DFT results

| compound | space group | system | functional | surface energy σ [J m-2] |
|---|---|---|---|---|
| barium metaniobate (BaNb₂O₆) | #55 | (100)-oriented surface, 9.1 Å thick film | MACE-MPA-0+D3(BJ) (machine-learned potential) | 0.92 |
| Ni₅V | #12 | (110)-oriented surface, 6.3 Å thick film | SevenNet-l3i5 (machine-learned potential) | 2.51 |
| GeNi₅ | #65 | (100)-oriented surface, 10.6 Å thick film | PBEsol | 2.33 |
| BeHgS₃Zn | #44 | (100)-oriented surface, 3.7 Å thick film | HSE06 | 0.24 |